Calculated properties

[HSE06] FrVTe2 [C2/c], (001) surface, 11.3 Å film (remark: doubtful): electron affinity χ = 3.65 eV
[MACE-MPA-0 (machine-learned potential)] LiRuO3 [P2_1/m] (remark: doubtful: it relaxed to a cell whose proportions differ from the given one's by over 8%): bulk elastic modulus = 66 GPa